Computed values

We ran scalar-relativistic Hartree-Fock on an isolated pair of neutral H and N atoms (lowest electronic state found, relative to the separate atoms) (remark: not checked against measurements) and found that its interaction energy (0.6 Å apart) is 8.705 eV, its interaction energy (0.7 Å apart) is 2.519 eV, its interaction energy (0.8 Å apart) is -0.501 eV and its interaction energy (0.9 Å apart) is -1.820 eV.
We ran HSE06 + Boltzmann transport with a constant relaxation time on Pt2NiGe (Fmmm) (r2SCAN structure, axes a < b < c) (remark: the same calculation in r2SCAN missed its lab check on Hall coefficients for a constant mean free path; the mean Hall coefficient's sign depends on the scattering that is assumed) and found that its ordinary weak-field Hall coefficient at 295 K (negative if electron-like) (field along a) is 2.06 ×10⁻¹⁰ m³/C, its ordinary weak-field Hall coefficient at 295 K (negative if electron-like) (field along b) is 4.35 ×10⁻¹⁰ m³/C, its ordinary weak-field Hall coefficient at 295 K (negative if electron-like) (field along c) is -11.5 ×10⁻¹⁰ m³/C and its ordinary weak-field Hall coefficient at 295 K (negative if electron-like) (averaged over directions) is -1.71 ×10⁻¹⁰ m³/C.
When the initial uptake of tricarbonyl(cycloheptatriene)molybdenum with no inhibitor on pristine TiN(100) against an amorphous Al₂O₃ surface carrying 7.2 OH groups per nm² (partial pressure of the precursor: 10 Pa) is calculated with transition-state theory on rev-vdW-DF2//r2SCAN+rVV10 (no better than guessing on published processes) (remark: this method missed its lab check on sticking probabilities; first steps on ideal surfaces, not a film's selectivity; one patch of a glass that a learned potential made; the limits are for a further step that takes 1 s or no time; the slab has a lower form; this approach missed its lab check on selectivity; uptake on TiN(100) may be too high), the lower limit of log10 of the uptake rate on TiN(100) over that on Al2O3 (150 °C) is 11.1, the lower limit of log10 of the uptake rate on TiN(100) over that on Al2O3 (250 °C) is 8.4, the upper limit of log10 of the uptake rate on TiN(100) over that on Al2O3 (150 °C) is 12.3 and the upper limit of log10 of the uptake rate on TiN(100) over that on Al2O3 (250 °C) is 11.2.
When the gas-phase ion-pair formation e⁻ + SiMe3(NCO) → SiMe3⁺ + NCO⁻ + e⁻ is calculated with CCSD(T)//ωB97X-D3(BJ) (remark: not checked against measurements), the thermochemical threshold energy at 0 K is 8.07 eV.
We ran optB88-vdW//rev-vdW-DF2 on dissociation of adsorbed SiH₂N(CH₃)₂ into SiHN(CH₃)₂* and H* on Si-terminated Mo₅Si₃(110) (remark: the same calculation in rev-vdW-DF2 missed its lab check; the barrier may be too low, as DFT didn't follow the whole path) and found that its activation barrier from the adsorbed reactant is 0.74 eV.
When the CoAl(110) slab with one F atom substituted at the Al site 4.1 Å below its Al/Co-terminated surface (off-site relaxation of F) is calculated with rev-vdW-DF2, the height of F above the clean surface's top atoms is -3.32 Å, the displacement of F from the lattice site is 1.02 Å, the distance from F to the nearest Al is 1.89 Å, the distance from F to the nearest Co is 2.10 Å, the Bader charge of F is -0.85 e and the largest displacement of a host atom is 0.18 Å.
We ran vdW-DF2 on N,N'-di-tert-butylacetamidine adsorbed on bare Cu(111) (adsorbed as the whole molecule, 0.67 per square nanometre) (remark: the same calculation in r2SCAN+rVV10 missed its lab check) and found that its adsorption energy (negative if bound) is -0.65 eV.
We ran PBE0-D3(BJ)/SMD//B3LYP-D4 on neutral aqueous hydrolysis of Si(OH)₂F–OSi(OH)₃ (a cluster mimicking SiO₂) at the Si–O bond (model with 3 extra explicit waters, reacting associatively in pure water) (remark: this method missed its lab check) and found that its Gibbs energy of the reactant complex relative to the separated reactants (25 °C) is -5.9 kJ/mol, its Gibbs energy of the first transition state relative to the separated reactants (Si-O forms, 25 °C) is 34.3 kJ/mol, its Gibbs energy of the first intermediate relative to the separated reactants (adduct, 25 °C) is 28.6 kJ/mol, its Gibbs energy of the second intermediate relative to the separated reactants (adduct, 25 °C) is 44.0 kJ/mol, its Gibbs energy of the third intermediate relative to the separated reactants (adduct, 25 °C) is 48.4 kJ/mol and its Gibbs energy of the fourth transition state relative to the separated reactants (Si-O breaks, 25 °C) is 50.1 kJ/mol.
We ran r2SCAN-D4//ωB97X-D3(BJ) on gaseous CF3CN (name: trifluoroacetonitrile) (remark: not checked against measurements) and found that its anion vertical detachment energy is 1.34 eV.
When the elementary step IrCl(CO)₃* + H* → Ir(CO)₃* + HCl* on Ir(111) is calculated with r2SCAN+rVV10//rev-vdW-DF2 (remark: this method puts whole depositions too far uphill), the reaction energy (each species adsorbed separately) is 1.22 eV.
We ran PBE0-D3(BJ)/SMD//B3LYP-D4 on the aqueous reaction H2O + Sc(OH)2(OSc(OH)2(H2O))(H2O) → Sc(OH)3(H2O) + Sc(OH)3(H2O) (in pure water, 1 M undissociated molecules, continuum solvation only) (remark: checked against only a few measurements) and found that its Gibbs energy of reaction at 25 °C is 41.7 kJ/mol.
We ran r2SCAN+rVV10 on the reaction O-H* + Ru(tmm)(CO)3 → O-Ru(CO)3(tmm·H)* (Ru(tmm)(CO)3 = tricarbonyl(trimethylenemethane)ruthenium) at a full inhibitor layer of (dimethylamino)trimethylsilane (bound by SiMe3(NMe2) + H* → SiC3H9* + C2H7N; 2.8 per nm²), less one molecule per cell, on amorphous SiO₂ surface with an OH density of 4.1 nm⁻² (A = 1.45 nm² per cell) (remark: not checked against measurements; one patch of a glass that a learned potential made; the slab has a lower form) and found that its transition-state energy (relative to the separated reactants) is 1.04 eV, its activation barrier (from the adsorbed state) is 1.70 eV, its shift of the transition-state energy by the inhibitor (inhibited less uninhibited surface, each at its best site) is 0.87 eV and its reaction energy (from the separated reactants to the adsorbed products) is -0.21 eV.
When interstitial H in V2AlC (P63/mmc) (another low site, H next to 1 Al and 3 V, 1.53 Å from the nearest ideal Al site) is calculated with RPBE on rescaled r2SCAN geometries (remark: not checked against measurements), the relative energy (above r2SCAN's most stable site, which has H next to 3 V and 3 Al and 1 C; without zero-point energy) is 0.06 eV.
When Mo-substituted orthorhombic Pca2_1 HfO₂ (Mo on 12.5% of cation sites) compensated by vacancies on 6.25% of cation sites (zero external stress, random alloy modelled by one Hf₂₆Mo₄O₆₄ SQS) is calculated with HSE06, the mean static permittivity (at fixed strain) is 24.8, the static permittivity along the long axis a (at fixed strain) is 20.6, the static permittivity along b (at fixed strain) is 27.1 and the static permittivity along the polar axis c (at fixed strain) is 26.5.
We ran r2SCAN+rVV10//rev-vdW-DF2 on *SiI₃CH₃ → *SiI₂CH₃ + *I on t-MoSi₂(112) (tetragonal phase, Si-terminated) (remark: the same calculation in rev-vdW-DF2 missed its lab check) and found that its activation barrier from the adsorbed reactant is 0.47 eV and its energy of the transition state relative to the gas-phase reactant is -0.32 eV.
We ran RPBE//r2SCAN+rVV10 on the reaction Si4H10(g) → Si2H5* + Si2H5* (dissociative adsorption; the two halves go to facing atoms of two dimer rows) at whichever two nearby dimer atoms give the lowest path (bare Si and bare Si) on clean Si(001)-2×1 (2.36 nm² cell) (remark: r2SCAN+rVV10 missed its lab check on barriers; a lower path may exist; a state with two lone dangling bonds may have a lower, spin-polarized form) and found that its activation barrier (from the adsorbed state) is 0.57 eV, its transition-state energy (relative to the separated reactants) is 0.75 eV, its reverse barrier is 1.83 eV and its overall barrier (largest rise from any state to a later one) is 0.75 eV.